Calculated properties

formula & symmetry & system & theory & remark & result & observed \\
\hline
InZn2LiO4 & I-42m, No. 121 & - & r²SCAN & - & electron band mass 0.26 m0 & - \\
CoTlCl3 & P63/mmc, No. 194 & ε_biax = -0.8% in the (10-10) plane & GGA-PBEsol & - & lowest zone-center optical phonon frequency (negative if imaginary) -140.4 1/cm & - \\
ScK2SbTe3S & Pm, No. 6 & under uniaxial strain of -2.4% in the [001] direction & GGA-PBEsol & - & E_strained − E_unstrained 2.351 meV atom⁻¹; σ (uniaxial, tension positive) -1.006 GPa & - \\
Ga2Se2Te & I41md, No. 109 & ε_biax = -4.5% in the (110) plane & r²SCAN & - & E_strained − E_unstrained 18.96 meV atom⁻¹; average of the two in-plane principal stresses (tension taken as positive) -2.495 GPa & - \\
Mn3Ta2Si & R-3m, No. 166 & - & r²SCAN & - & ρ 11.45 g/cm^3; mean nearest-neighbor separation 2.556 Å; cell parameter a 4.858 Å; length of lattice vector c 11.80 Å; average Ta-site bond length (16 nearest neighbors) 2.872 Å & - \\
BaV2PdO8 & P-3 & -1% biaxial strain in the (11-20) plane & DD-RSH-CAM & - & calculated energy gap 4.42 eV & - \\
Bi3AlIn2 & Cm, No. 8 & - & HSE12s+SOC & - & calculated energy gap 0.00 eV & - \\
InK2H5 & P4/mmm, No. 123 & - & r²SCAN & - & calculated energy gap 1.64 eV & - \\
Mo3Ta4 & P6/mmm, No. 191 & - & r²SCAN+SOC & - & DOS near EF (about ±0.2 eV) 0.900 states/eV per atom & - \\
BaAuSi & P63/mmc & - & GGA-PBEsol & - & bulk modulus B0 63 GPa & - \\
ScPd2Zn3 & P4mm & - & r²SCAN & without LO-TO splitting & highest-frequency Γ mode without LO–TO splitting 235 1/cm & - \\
rhombohedral KNbO3 & R3m & +0.5% uniaxial strain along [1-100] & r²SCAN & - & ρ 4.592 g/cm^3; mean nearest-neighbor separation 2.064 Å & unstrained KNbO3 (Amm2): density 4.59 g/cm³ (298 K) \\
TiNa2TeO6 & R3, No. 146 & (0001)-plane biaxial strain: -2.4%, cell clamped out of plane & HSE & - & calculated energy gap 4.80 eV & - \\
ZrV3Co2 & Fmm2 & - & r²SCAN & - & ρ 7.260 g/cm^3; mean nearest-neighbor separation 2.439 Å; cell parameter a 4.967 Å; b lattice parameter 8.347 Å; length of lattice vector c 7.986 Å; mean nearest-neighbour (NN) distance of vanadium for a coordination number of 15 2.873 Å & - \\
Ni4PdMo & F-43m, No. 216 & - & MS-PBEl & - & DOS near EF (about ±0.2 eV) 0.897 states/eV per atom & - \\
HfCaO3 & R-3c, No. 167 & - & HSE & - & atomic volume 12.8 A^3/atom & - \\